Q: What does HSE06 hybrid DFT give for hexagonal Er5Ge3N (P6_3/mcm, No. 193) (remark: 4f levels left out)?
A: The calculated E_gap is 0.00 eV.

Task: estimate the r2SCAN meta-GGA result for KTaO3 (Pm-3m).
Answer: calculated density 7.01 g/cm^3, decomposition energy ΔEd (compound minus competing phases) -87 meV/atom and cohesive energy Ec 6.37 eV/atom
When it is measured, the density is 7.022 g/cm³ (cubic perovskite, calculated from crystal structure).

Q: What does r2SCAN meta-GGA give for tetragonal Ti3TaIn2 (P4/mmm, No. 123)?
A: The formation energy is -0.20 eV/atom.

Task: estimate the r2SCAN meta-GGA result for orthorhombic LiCa2NiN2 (Pmmm, No. 47).
Answer: net magnetic moment μ 0.00 μB per atom

Q: What does r2SCAN meta-GGA give for rhombohedral Sc16TiGe15O56 (R-3m, No. 166)?
A: The calculated density is 5.13 g/cm^3, the decomposition energy ΔEd (compound minus competing phases) is 7 meV/atom and the cohesive energy Ec is 6.07 eV/atom.

Task: estimate the r²SCAN+U result for a (100)-oriented surface of orthorhombic BaDy2MnO5 (Pnma, No. 62).
Answer: specific surface energy 1.19 J m⁻²

Q: What does r2SCAN meta-GGA give for tetragonal ZnGa2GeN4 (I-42m, No. 121)?
A: The net magnetic moment μ is 0.00 μB per atom.

Q: What does HSE06 hybrid DFT give for orthorhombic Ba3Y2WO9 (Immm, No. 71)?
A: The calculated E_gap is 3.52 eV.

Task: estimate the HSE06+D3 result for triclinic K2SnSe3 (P-1, No. 2).
Answer: calculated E_gap 2.67 eV

Task: estimate the r2SCAN meta-GGA result for orthorhombic Y2AuTe (Cmcm, No. 63).
Answer: net magnetic moment μ 0.00 μB per atom

Q: What does DFT (PBEsol) give for orthorhombic SrNi2Cd (Pmma, No. 51)?
A: The bulk elastic modulus is 61 GPa.

Task: estimate the HSE06 hybrid DFT result for orthorhombic barium titanate.
Answer: calculated E_gap 3.65 eV
When BaTiO3 (perovskite) is measured, the band gap is 3.2 eV (approximate, undoped).

Task: estimate the r2SCAN meta-GGA result for orthorhombic ErNiAl2 (Cmcm, No. 63).
Answer: G-modulus 66 GPa and elastic modulus (E) 164 GPa

Q: What does r2SCAN meta-GGA give for cubic VW3 (Fm-3m, No. 225)?
A: The G-modulus is 125 GPa and the elastic modulus (E) is 327 GPa.

Task: estimate the DD-r²SCANH with spin-orbit coupling result for orthorhombic ScSI (Pmmn, No. 59).
Answer: calculated E_gap 2.79 eV

Q: What does HSEsol give for tetragonal Ga16MoTe7Se32 (I4/m, No. 87)?
A: The formation energy is -0.50 eV/atom.